DFT results

Formula, Space group, Case, Theory, Remark, Base-10 logarithm of the number of vacancies per host atom needed to bind half of the fluorine atoms at 100 °C, Base-10 logarithm of the number of vacancies per host atom needed to bind half of the fluorine atoms at 400 °C, Base-10 logarithm of the number of vacancies per host atom needed to bind half of the fluorine atoms at 800 °C
hafnium carbide, Fm-3m, V_C–F complex, PBEsol on rescaled r2SCAN geometries, not checked against measurements, -60.4, -33.1, -20.4
MoN, Pnma, F trapped at a vacancy of N, RPBE on rescaled r2SCAN geometries, not checked against measurements, -45.7, -25.7, -16.5
AlTi2N, P63/mmc, V_Al–F complex, r2SCAN+rVV10 on rescaled r2SCAN geometries, not checked against measurements, -28.2, -15.9, -10.1